Computed values

Compound & Space group & System & Method & Remark & Substitution energy [eV] \\
\hline
1T-ZrTe$_2$ & P-3m1, trigonal & substitutional Sn on the Zr site (Sn$_{Zr}$), 1-in-9 replacement & DFT-r2SCAN & doubtful: it includes the strain energy of another functional's geometry & 3.19 \\